Calculated properties

Compound & Symmetry & System & Functional & Average displacement of first-nearest-neighbor atoms away from the defect site [angstrom] & Largest displacement magnitude among host-lattice atoms [angstrom] \\
\hline
Pt1 Rh3 Te8 & No. 12 & point defect Vac_Rh× (site 1 of 2), 36-atom cell & r2SCAN & -0.050 & 0.358 \\
Ag2 Sc1 Zn1 & No. 99 & point defect Sc_Zn×, 32-atom cell & r2SCAN & 0.029 & 0.190 \\
Ca6 Ge1 O8 & No. 225 & point defect Vac_O× (6-fold site), 30-atom cell & r2SCAN & 0.032 & 0.039 \\
MgZr3Ni8 & Cm & neutral Zr vacancy (next to 3 Mg, 12 Ni and 1 Zr), 36-atom cell & r2SCAN & -0.065 & 0.606 \\
C8 Ta5 V1 W2 & No. 8 & point defect Va_C× (next to 2 Ta, 2 V and 2 W), 48-atom cell & r2SCAN & 0.090 & 0.164 \\
Ba1 Pd1 Si2 Sn1 & No. 107 & point defect Pd_Si×, 25-atom cell & r2SCAN & 0.086 & 0.212 \\
RhCo2 & Fd-3m & neutral Co vacancy, 24-atom cell & PBEsol & -0.125 & 0.139 \\
VMo8 & I4/mmm & neutral Mo vacancy (next to 8 Mo), 27-atom cell & r2SCAN & -0.011 & 0.020 \\
Pd1 Sn1 Y1 & No. 157 & point defect Sn_Pd× (next to 3 Sn and 6 Y), 27-atom cell & r2SCAN & 0.109 & 0.133 \\
Mo2 Ta3 W3 & No. 2 & point defect Mo_Ta× (next to 2 Mo and 6 W), 32-atom cell & r2SCAN & -0.023 & 0.029 \\
Co1 Ge2 O7 Sr2 & No. 113 & point defect Vac_O× (next to 2 Ge), 48-atom cell & HSE06 & -0.324 & 0.367 \\
Co1 Nb2 Rh1 & No. 123 & point defect Nb_Co×, 32-atom cell & r2SCAN & 0.106 & 0.265 \\